DFT results

1. Si dangling bond with two C back-bonds and one N back-bond near the nitridated SiO2/4H-SiC(11-20) interface, 0.6 Å into the 4H-SiC from interface 2, total charge +1, reaction: Si-H + H on an anion → bare Si + H2: r2SCAN + transition-state theory with a kT/h prefactor (remark: one path at one site in one model; the same calculation in HSE06 missed its lab check) log10 of the backward rate constant in s⁻¹, including ZPE correction, at 125 °C 9.3, log10 of the backward rate constant in s⁻¹, including ZPE correction, at 400 °C 11.0
2. Si dangling bond with three Si back-bonds in the near-interface region of Si(001) covered by Al2O3, 0.9 Å into the Si from interface 1, the upper (001) face of Si against Al2O3, total charge 0, reaction: Si• + HF → Si-F + H: HSE06 + transition-state theory with a kT/h prefactor (remark: one path at one site in one model; the released atom ends up bonded, not free; more than one step, with one saddle converged; not checked against measurements) log10 of the backward rate constant in s⁻¹, including ZPE correction, at 125 °C 7.9, log10 of the backward rate constant in s⁻¹, including ZPE correction, at 400 °C 10.2
3. O vacancy near the amorphous HfO2/amorphous In3GaZn2O8 interface, 1.2 Å into the amorphous HfO2 from interface 2, total charge +1, reaction: H in the O vacancy → the vacancy + H on a nearby anion: r2SCAN + transition-state theory with a kT/h prefactor (remark: one path at one site in one model; the products have a lower arrangement; not checked against measurements) log10 of the backward rate constant in s⁻¹, including ZPE correction, at 125 °C 10.9, log10 of the backward rate constant in s⁻¹, including ZPE correction, at 400 °C 11.9
4. an O vacancy near the interface of amorphous SiO2 on amorphous InGaZnO4 (model 2), 1.2 Å into the amorphous InGaZnO4 from interface 1, total charge +2, reaction: H in the O vacancy + H on a nearby anion → the vacancy + H2: HISS + transition-state theory with a kT/h prefactor (remark: one path at one site in one model; not checked against measurements) log10 of the backward rate constant in s⁻¹, including ZPE correction, at 125 °C 10.9, log10 of the backward rate constant in s⁻¹, including ZPE correction, at 400 °C 11.9